First-principles data

- PdPt2Au8 (C2/m, monoclinic): DFT (r2SCAN) absorption of a small sphere in water (400 to 700 nm) 20 μm²/μm³, absorption of a small sphere in water (700 to 1350 nm) 5.0 μm²/μm³
- Li4Pa3Se8 (R-3m, rhombohedral): r2SCAN+rVV10 shifted to the HSE06 gap theoretical onset above band gap 0.04 eV, onset of direct absorption at 10 per μm 4.18 eV, direct absorption at 589 nm 1.0 per μm, efficiency of an ideal solar cell 0.5 μm thick by direct absorption 18.5 %
- Ba2SrO3 (Fddd, orthorhombic): DFT (r2SCAN) energy above hull 19 meV/atom, cohesive energy 5.21 eV/atom, density 5.71 g/cm³
- C2H6MnO6 (P2_1/c, monoclinic): r2SCAN+U+rVV10 elastic constant (C46) -2.2 GPa
- ScRhGe (Pnma, orthorhombic): DFT (r2SCAN) mean interband ε2 from 800 to 2500 nm 29
- Y3Pd2Au (Cmmm): DFT (r2SCAN) formation energy -0.89 eV/atom
- CuInGa (F-43m): DFT (r2SCAN) plasma frequency 8.78 eV, rms Fermi velocity 13.2 ×10⁵ m/s, resistivity times mean free path 8.61 ×10⁻¹⁶ Ω m²
- KCaCuH4 (P2_1/m, monoclinic): r2SCAN shifted to the HSE06 gap refractive index at 589 nm (nearly perpendicular to the ab plane) 1.92, refractive index at 589 nm (along b) 1.99, refractive index at 589 nm (at 6° from a) 2.01